First-principles data

Within PET-OMat-S (machine-learned potential), the P$_{\mathrm{Al}}^{0}$ defect (site 3 of 3) in monoclinic Al$_{3}$InP$_{3}$As [Cm, no. 8] (48-atom cell, from the pure elements) is found to have an E$_{f}$ of 2.72 eV.
φ-AgIn2 [I4/mcm] was studied in DFT (PBEsol), where its DOS within ~0.4 eV of E$_{F}$ equals 0.386 states/eV per atom.
Within DFT (r2SCAN), the (110) surface of Mg2SSe [I-42d] (6.1 Å film) is found to have an electron affinity of 2.80 eV.
Within hybrid DFT (HSE06), a neutral Al vacancy in TiTaAl2 [P4/mmm] (32-atom cell) is found to have a DOS within ~0.4 eV of E$_{F}$ of 0.490 states/eV per atom.